Simulation summary

1. H-terminated Si(110) except at the reaction site, reaction AsH2C(CH3)3(g) → AsHC(CH3)3* + H* (dissociative adsorption) at two top atoms that surface each other across a trough (bare Si and bare Si), 1.25 nm² cell: rev-vdW-DF2//r2SCAN+rVV10 (remark: r2SCAN+rVV10 missed its lab check on barriers; the saddle covers only part of the step) activation energy from the start of the reaction path 0.21 eV, apparent activation energy (TS relative to the separated reactants) -0.80 eV, activation energy of the reverse reaction 1.83 eV
2. ionizing electron–PH₂(SH) collision in the gas phase that yields the PH₂ cation, a neutral SH fragment and 2 free electrons: PBE0-D3(BJ)//ωB97X-D3(BJ) (remark: not checked against measurements) thermochemical threshold at 0 K 12.79 eV
3. amorphous SiO2 with 4.1 OH per nm², reaction Ru(cymene)(chd) → Ru(cymene)* + chd (with further changes of bonds; Ru(cymene)(chd) = (1,3-cyclohexadiene)(p-cymene)ruthenium), 1.45 nm² cell, gas at 10 Pa: transition-state theory on rev-vdW-DF2//r2SCAN+rVV10 (remark: this method missed its lab check on sticking probabilities; a lower path may exist; one patch of a glass that a learned potential made; other bonds change too; the adsorbed product is no minimum; the products lie above the transition state; the saddle may be that of another motion; the slab has a lower form; with estimated vibrations) log10 of net reaction events per site per second at 150 °C, disregarding competing reactions -11.5, log10 of net reaction events per site per second at 250 °C, disregarding competing reactions -9.5, log10 of net reaction events per site per second at 350 °C, disregarding competing reactions -8.3, log10 of net reaction events per site per second at 450 °C, disregarding competing reactions -7.5
4. dissociative electron ionisation of an isolated YCl molecule into Y⁺, neutral Cl and 2 outgoing electrons: CCSD(T)//ωB97X-D3(BJ) (remark: not checked against measurements; a ground state's spin is unsure) thermochemical threshold at 0 K 11.41 eV
5. Ni–Zn pair (neutral atoms, isolated), lowest electronic state found, spin-unrestricted: scalar-relativistic r2SCAN 2M_S at R = 0.6 Å 0.00, 2M_S at R = 0.7 Å 2, 2M_S at R = 0.8 Å 2, 2M_S at R = 0.9 Å 2, 2M_S at R = 1 Å 2, 2M_S at R = 1.4 Å 0.00
6. a 6-atom Ti cluster on Ru(0001), lowest flat-lying form: r2SCAN+rVV10 (remark: the program warned about an electronic state) d_min(Ti-Ti) in the cluster 3.10 Å, shortest bond length to surface Ru 2.19 Å, net atomic charge summed over the cluster, Bader method 5.55 e, net spin magnetization of the cluster by Hirshfeld partitioning 1.8 Bohr magnetons, E_adh, frozen free-cluster reference (positive = bound) 25.95 eV
7. antipolar orthorhombic (Pbca) ZrO2 with Y on 6.25% of the cation sites and Ta on 6.25% of the cation sites, clamped to the polar phase's (001) plane at 0% biaxial strain, in its own lowest orientation, one quasi-random Zr28Y2Ta2O64 cell: HSE06 on r2SCAN+rVV10 geometries (remark: not checked against measurements) top of the occupied states relative to that of the polar orthorhombic Pca2_1 film, anion-aligned -0.13 eV, E_CBM − E_CBM(polar Pca21 film), aligned at the anions -0.14 eV
8. a parallel bilayer of PtSe2 sliding from AbC AbC to AbC BcA stacking, sites lettered from the bottom, anions in capitals: rev-vdW-DF2 (remark: not checked against measurements) a (constrained to the monolayer lattice constant aML) 3.713 Å